## Zr2VN3 [P-3m1]
PET-OMat-S (machine-learned potential) results
atomic volume: 11.1 Å³ per atom